{"compound": "ZrTiNi6", "space_group": "Cmmm", "method": "DFT-r2SCAN", "mean interatomic distance between zirconium and its 12 nearest neighbouring atoms [Å]": 2.601}
{"compound": "HfZrIr4Ga2", "space_group": "Cmmm", "method": "DFT-r2SCAN", "mean interatomic distance between zirconium and its 12 nearest neighbouring atoms [Å]": 2.827}